C adsorbed on Ni/Si-terminated NiSi(010), axes b < a < c, 1.7 C atoms/nm², most stable site / rev-vdW-DF2 / height h of C above the top atoms of the bare surface 0.50 Å / C–Si NN distance 1.81 Å / C–Ni NN distance 1.95 Å / net Bader charge of C -1.77 e
subsurface C interstitial in Ru(101̄1), 1.5 C atoms/nm², most stable site up to 2.15 Å deep / rev-vdW-DF2 / height h of C above the top atoms of the bare surface -0.46 Å / C–Ru NN distance 1.88 Å / net Bader charge of C -0.68 e